Relaxed structures from a DFT study of Ru at the coincidence interface of Cu(111) with O-terminated α-Al2O3(0001)

They can include metastable forms and reference structures, such as a clean host or a free molecule. Learned potentials proposed many of the starting structures, and made any amorphous part.

A slab (Al32Cu90O60), relaxed in r2SCAN with the first 33 atoms held:
182
Lattice="8.8491 2.1896 0 -6.3208 6.5688 0 0 0 36.83" pbc="T T F"
Al 1.896 1.819 15.084
Al 6.302 2.927 15.069
Al -1.266 5.081 15.069
Al 3.181 6.208 15.069
Al -0.605 2.545 15.293
Al 3.775 3.622 15.293
Al -3.803 5.859 15.293
Al 0.632 6.928 15.314
O 2.903 0.744 16.211
O 0.462 1.484 16.211
O 2.323 3.228 16.211
O 4.885 2.6 16.274
O -0.275 4.017 16.274
O 6.787 4.305 16.273
O -2.702 4.812 16.273
O 4.131 5.099 16.273
O 3.607 7.599 16.274
O 7.2 1.836 16.356
O 1.787 5.976 16.356
O -0.77 6.404 16.356
Cu 5.689 5.469 17.374
Cu 0.541 5.309 17.663
Cu 2.08 7.659 17.663
Cu -0.724 7.817 17.663
Cu 7.022 3.241 17.867
Cu 3.093 5.428 17.867
Cu -1.898 5.547 17.867
Cu 0.682 1.07 17.967
Cu 3.152 1.141 17.967
Cu -0.692 3.242 17.968
Cu 1.855 3.245 17.967
Cu 4.423 3.349 17.968
Cu -4.363 5.435 17.968
O -3.719 4.332 6.498
O 4.137 5.762 7.091
O -0.112 5.979 7.245
O 0.676 1.385 7.35
O -0.789 3.369 7.272
O 3.116 3.209 7.376
O 1.299 5.553 7.426
O -4.465 6.941 7.358
O 0.823 8.275 7.448
O -1.96 2.461 7.488
O 4.542 2.614 7.468
O -2.944 5.089 7.49
Al 6.334 3.031 8.121
Al 2.839 6.122 8.247
Al 2.047 1.953 8.284
Al -1.262 4.922 8.252
Al 0.493 7.051 8.674
Al -0.567 2.43 8.819
Al -3.873 5.898 8.85
Al 3.882 3.585 8.968
O 0.989 2.91 9.516
O -2.223 6.159 9.515
O 2.163 7.229 9.518
O 5.42 4.007 9.583
O 2.784 4.835 9.561
O 4.498 6.565 9.631
O 5.854 1.594 9.674
O 3.259 2.112 9.69
O 7.698 3.22 9.659
O -1.607 3.739 9.666
O 0.093 5.467 9.654
O 1.493 0.487 9.777
Al -3.138 3.328 10.529
Al 1.253 4.404 10.527
Al -1.888 7.624 10.58
Al 2.508 8.733 10.559
Al 6.323 2.909 10.94
Al -1.233 5.105 10.945
Al 3.184 6.213 10.945
Al 1.89 1.796 11.012
O 4.815 2.453 11.843
O 2.251 3.375 11.804
O -0.086 4.032 11.837
O 6.662 4.461 11.835
O -2.766 4.653 11.816
O 4.327 5.122 11.806
O 1.668 5.741 11.812
O 1.155 8.4 11.841
O 0.368 1.359 11.855
O -0.919 6.632 11.86
O -3.247 7.306 11.863
O 3.488 7.73 11.852
Al -0.641 2.555 12.737
Al 3.795 3.647 12.731
Al -3.796 5.828 12.739
Al 0.637 6.923 12.738
Al 8.843 2.192 13.208
Al 1.269 4.367 13.193
Al 5.692 5.463 13.181
Al -1.899 7.656 13.215
O 3.371 2.294 14.024
O 0.75 2.866 14.025
O -1.606 3.583 14.047
O -4.197 4.47 14.043
O 2.824 4.699 14.038
O -4.758 6.869 14.027
O -1.065 1.185 14.055
O 5.17 3.974 14.051
O 0.236 5.565 14.072
O -2.396 6.144 14.059
O 2.011 7.26 14.08
O -0.345 7.955 14.081
Cu 0.631 6.927 19.709
Cu -1.932 2.523 19.892
Cu 5.695 2.529 19.899
Cu 8.218 2.515 19.905
Cu -3.123 4.722 19.893
Cu -0.62 4.753 19.9
Cu 1.866 4.753 19.905
Cu 4.418 4.78 19.892
Cu -1.868 6.945 19.906
Cu 3.14 6.931 19.899
Cu 0.617 2.538 19.978
Cu 3.158 2.565 19.977
Cu -4.409 6.921 19.977
Cu 6.94 1.794 21.944
Cu -0.615 6.193 21.947
Cu 1.881 6.211 21.945
Cu -0.652 1.798 21.984
Cu 1.893 1.813 22.02
Cu 4.423 1.808 21.989
Cu -1.89 3.991 21.955
Cu 0.632 4.008 21.99
Cu 3.151 4.026 21.985
Cu 5.67 4 21.954
Cu -5.698 6.193 21.988
Cu -3.141 6.185 21.985
Cu 4.426 6.206 21.954
Cu -0.634 3.273 24.034
Cu 4.414 3.264 24.031
Cu 6.931 3.266 24.027
Cu -4.439 5.464 24.031
Cu -1.893 5.451 24.029
Cu 0.636 5.466 24.043
Cu 3.152 5.474 24.026
Cu 5.68 5.46 24.014
Cu -0.642 7.636 24.042
Cu 1.875 7.658 24.04
Cu 0.614 1.085 24.052
Cu 3.153 1.068 24.052
Cu 1.897 3.276 24.053
Cu 3.159 2.51 26.103
Cu 5.685 2.519 26.097
Cu -1.894 2.558 26.072
Cu 0.635 2.552 26.106
Cu 8.195 2.56 26.113
Cu -3.198 4.729 26.072
Cu -0.632 4.74 26.102
Cu 1.907 4.72 26.114
Cu 4.42 4.704 26.069
Cu -4.461 6.916 26.103
Cu -1.921 6.894 26.116
Cu 0.619 6.915 26.127
Cu 3.125 6.918 26.094
Cu 5.774 4 28.1
Cu -1.972 4.089 28.111
Cu 4.345 6.096 28.099
Cu 1.882 1.794 28.183
Cu 4.46 1.783 28.167
Cu 6.996 1.812 28.187
Cu -0.61 1.901 28.17
Cu 3.209 3.895 28.162
Cu 0.611 4.026 28.17
Cu 1.858 6.115 28.188
Cu -5.747 6.157 28.166
Cu -3.283 6.174 28.167
Cu -0.68 6.223 28.191
Cu 3.292 2.241 30.221
Cu 0.796 2.755 30.222
Cu 0.307 5.377 30.231
Cu -2.149 6.022 30.243
Cu -4.712 6.888 30.221
Cu 2.124 7.346 30.233
Cu -0.511 7.921 30.233
Cu 7.641 3.135 30.252
Cu -1.64 3.418 30.319
Cu 5.122 3.983 30.337
Cu -4.074 4.416 30.331
Cu 2.764 4.893 30.252

A slab (Al32Cu89O60Ru, net moment 1.9 μB), relaxed in r2SCAN with the first 33 atoms held:
182
Lattice="8.8491 2.1896 0 -6.3208 6.5688 0 0 0 36.83" pbc="T T F"
Al 1.896 1.819 15.084
Al 6.302 2.927 15.069
Al -1.266 5.081 15.069
Al 3.181 6.208 15.069
Al -0.605 2.545 15.293
Al 3.775 3.622 15.293
Al -3.803 5.859 15.293
Al 0.632 6.928 15.314
O 2.903 0.744 16.211
O 0.462 1.484 16.211
O 2.323 3.228 16.211
O 4.885 2.6 16.274
O -0.275 4.017 16.274
O 6.787 4.305 16.273
O -2.702 4.812 16.273
O 4.131 5.099 16.273
O 3.607 7.599 16.274
O 7.2 1.836 16.356
O 1.787 5.976 16.356
O -0.77 6.404 16.356
Cu 5.689 5.469 17.374
Cu 0.541 5.309 17.663
Cu 2.08 7.659 17.663
Cu -0.724 7.817 17.663
Cu 7.022 3.241 17.867
Cu 3.093 5.428 17.867
Cu -1.898 5.547 17.867
Cu 0.682 1.07 17.967
Cu 3.152 1.141 17.967
Cu -0.692 3.242 17.968
Cu 1.855 3.245 17.967
Cu 4.423 3.349 17.968
Cu -4.363 5.435 17.968
O -3.735 4.316 6.508
O 4.148 5.719 7.128
O -0.13 6 7.248
O -0.786 3.372 7.271
O 0.675 1.38 7.35
O 3.118 3.189 7.37
O 1.284 5.568 7.413
O -4.47 6.932 7.357
O 0.824 8.277 7.447
O -1.952 2.455 7.481
O 4.545 2.61 7.471
O -2.951 5.081 7.491
Al 6.328 3.037 8.137
Al -1.272 4.922 8.248
Al 2.827 6.117 8.238
Al 2.046 1.94 8.292
Al 0.49 7.043 8.685
Al -0.566 2.432 8.816
Al -3.874 5.891 8.849
Al 3.879 3.591 8.96
O 0.989 2.909 9.517
O -2.223 6.16 9.513
O 2.163 7.232 9.508
O 5.417 4.006 9.584
O 2.778 4.837 9.556
O 4.499 6.568 9.644
O 5.853 1.597 9.669
O 3.261 2.117 9.692
O 7.696 3.217 9.65
O -1.608 3.738 9.664
O 0.093 5.465 9.653
O 1.495 0.49 9.773
Al -3.139 3.328 10.532
Al 1.253 4.403 10.528
Al -1.889 7.625 10.579
Al 2.51 8.734 10.557
Al 6.322 2.91 10.944
Al -1.233 5.104 10.944
Al 3.187 6.213 10.945
Al 1.891 1.798 11.014
O -2.186 2.271 11.833
O 4.815 2.453 11.842
O 2.251 3.376 11.803
O -0.086 4.032 11.836
O -2.764 4.653 11.818
O 4.327 5.121 11.806
O 1.668 5.742 11.808
O 1.155 8.399 11.837
O 0.366 1.36 11.85
O -0.918 6.633 11.856
O -3.247 7.305 11.861
O 3.487 7.731 11.851
Al -0.64 2.555 12.737
Al 3.795 3.646 12.732
Al -3.796 5.828 12.739
Al 0.637 6.923 12.738
Al 8.843 2.192 13.209
Al 1.269 4.367 13.194
Al 5.692 5.463 13.182
Al -1.899 7.655 13.216
O 3.371 2.294 14.022
O 0.75 2.865 14.023
O -1.606 3.583 14.046
O -4.197 4.47 14.042
O 2.824 4.699 14.036
O -4.758 6.869 14.025
O -1.065 1.185 14.052
O 5.17 3.974 14.05
O 0.236 5.565 14.07
O -2.396 6.143 14.057
O 2.011 7.26 14.078
O -0.345 7.956 14.079
Cu 0.633 6.925 19.71
Cu -1.93 2.522 19.895
Cu 5.696 2.529 19.899
Cu 8.22 2.513 19.904
Cu -3.122 4.721 19.895
Cu -0.619 4.752 19.903
Cu 1.867 4.751 19.907
Cu 4.42 4.778 19.895
Cu -1.867 6.946 19.904
Cu 3.142 6.928 19.899
Cu 0.617 2.537 19.977
Cu 3.159 2.565 19.977
Cu -4.407 6.921 19.974
Cu 6.944 1.795 21.94
Cu -0.614 6.196 21.948
Cu 1.885 6.206 21.946
Cu -0.65 1.795 21.986
Cu 1.896 1.814 22.013
Cu 4.428 1.814 21.991
Cu -1.889 3.987 21.96
Cu 0.63 4.005 21.993
Cu 3.156 4.026 21.989
Cu 5.673 4 21.96
Cu -5.69 6.189 21.981
Cu -3.137 6.188 21.981
Cu 4.431 6.203 21.961
Cu 0.629 1.081 24.039
Cu 3.163 1.072 24.042
Cu 1.902 3.276 24.045
Cu 6.934 3.266 24.034
Cu -1.89 5.444 24.021
Cu -4.429 5.461 24.028
Cu 0.633 5.462 24.033
Cu 3.16 5.469 24.043
Cu 5.681 5.451 24.035
Cu -0.636 7.649 24.044
Cu 1.882 7.655 24.021
Cu -0.64 3.258 24.05
Cu 4.424 3.274 24.05
Cu -1.934 2.535 26.133
Cu 0.655 2.548 26.096
Cu 3.174 2.506 26.084
Cu 5.695 2.558 26.141
Cu 8.224 2.564 26.069
Cu -3.198 4.721 26.068
Cu -0.639 4.719 26.094
Cu 1.896 4.725 26.1
Cu 4.425 4.704 26.144
Cu -4.429 6.912 26.099
Cu -1.9 6.878 26.089
Cu 0.627 6.92 26.092
Cu 3.129 6.936 26.088
Cu 4.491 1.714 28.118
Cu 7.056 1.836 28.111
Cu -0.618 1.903 28.108
Cu 3.112 3.878 28.128
Cu -1.98 4.071 28.114
Cu 4.311 6.169 28.122
Cu 1.926 1.775 28.17
Cu 0.58 4.01 28.17
Cu 1.894 6.138 28.164
Cu -5.696 6.237 28.168
Cu -3.205 6.153 28.165
Cu -0.591 6.204 28.165
Ru 5.664 3.997 28.592
Cu -0.735 0.873 30.216
Cu 3.768 2.401 30.236
Cu 1.354 2.951 30.216
Cu -1.1 3.411 30.204
Cu -3.5 4.301 30.209
Cu 3.348 4.914 30.226
Cu 0.652 5.459 30.203
Cu -1.885 6.194 30.211
Cu -4.404 6.918 30.209
Cu 2.549 7.27 30.213
Cu -0.189 8.01 30.23
Cu 5.771 3.983 30.948
